Computed values

CH2CH adsorbed on Rh(111) with an C precoverage of 4.0 nm⁻², slab area 1.01 × 10⁻¹⁴ cm² per cell; r2SCAN+rVV10//rev-vdW-DF2 (remark: the same calculation in rev-vdW-DF2 missed its lab check on clean surfaces; the slab's lower magnetic state isn't used); formation energy (against CH4(g) and H2(g)) 1.95 eV; change in adsorption energy from the clean surface (positive if weaker) 0.36 eV
CH3CC adsorbed on Ru(0001) with an N precoverage of 3.9 nm⁻², slab area 1.02 × 10⁻¹⁴ cm² per cell; RPBE//rev-vdW-DF2 (remark: the same calculation in rev-vdW-DF2 missed its lab check on clean surfaces; the search may have missed a lower arrangement of the layer); formation energy (against CH4(g) and H2(g)) 3.89 eV; change in adsorption energy from the clean surface (positive if weaker) 0.65 eV
OBO(ads) on Ir(211); RPBE//rev-vdW-DF2 (remark: the same calculation in rev-vdW-DF2 missed its lab check); formation energy (against H2O(g), BH3(g) and H2(g)) -2.38 eV
Al(N(CH3)2)(CH3) adsorbed on W(110); rev-vdW-DF2 (remark: this method missed its lab check); formation energy (against Al(s), CH4(g), NH3(g) and H2(g)) -0.08 eV
F on O's site in amorphous InGaZnO4, at an O site originally bonded to Ga at 1.86 Å, In at 2.17 Å, Zn at 2.18 Å, Zn at 2.19 Å, Fermi level at the conduction band minimum, against ½F2 and ½O2; DFT-HSE06 (remark: a learned potential made the glass; not checked against measurements; one site in one model); formation energy (charge +1) -0.88 eV; formation energy (charge -1) 0.27 eV
CH3N(CH3)CH2CN(CH3)CH3 on the mixed aluminum/nickel-terminated NiAl (110) surface; optB88-vdW//rev-vdW-DF2 (remark: the same calculation in rev-vdW-DF2 missed its lab check); formation energy (against CH4(g), NH3(g) and H2(g)) 5.25 eV
Rh(CH3C(CH2)CH3)Cl2 adsorbed on the Al/Rh-terminated RhAl(110) surface; RPBE//rev-vdW-DF2 (remark: the same calculation in rev-vdW-DF2 missed its lab check; some starts fell apart, so it may be short-lived); formation energy (against Rh(s), CH4(g), HCl(g) and H2(g)) 3.00 eV
an O vacancy near the interface of HfO2/SiO2 on Si(110), 3.5 Å into the amorphous HfO2 from interface 2, the first interface of SiO2 with HfO2, at a site bonded to 3 Hf, Fermi level at the VBM of Si, against O2 molecules; HISS (remark: one site in one model; a nearby site is lower; a lower state of another sort isn't counted; not checked against measurements); formation energy (charge 0) 6.84 eV
CoCl on Si-terminated CoSi2(111) with 16.1 preadsorbed Si atoms per nm², slab area 1.12 × 10⁻¹⁴ cm² per cell; RPBE//rev-vdW-DF2 (remark: the same calculation in rev-vdW-DF2 missed its lab check on clean surfaces); formation energy (against Co(s), HCl(g) and H2(g)) -0.62 eV; change in adsorption energy from the clean surface (positive if weaker) 0.32 eV
Mo(HI)(NH) adsorbed on the Mo/N-terminated (001) surface of β-Mo2N; optB88-vdW//rev-vdW-DF2 (remark: the same calculation in rev-vdW-DF2 missed its lab check); formation energy (against Mo(s), HI(g), NH3(g) and H2(g)) -0.04 eV
SiH2Br adsorbed on Mo/Si-terminated tetragonal MoSi2(110); rev-vdW-DF2 (remark: this method missed its lab check; some starts fell apart, so it may be short-lived); formation energy (against SiH4(g), HBr(g) and H2(g)) -2.18 eV
one added water molecule (whole or as two hydroxyls) in amorphous In-Zn oxide (In:Zn = 1:2), at a site beside a void where it rests at charge 0 as two hydroxyls, with O bonded to In at 2.12 Å, In at 2.20 Å, and O bonded to Zn at 1.99 Å, In at 2.25 Å, In at 2.33 Å, Fermi level at the conduction band minimum, against water vapour; HISS (remark: a learned potential made the glass; not checked against measurements, and a related check on crystals missed; without dispersion; one site in one model); formation energy (charge 0) -0.48 eV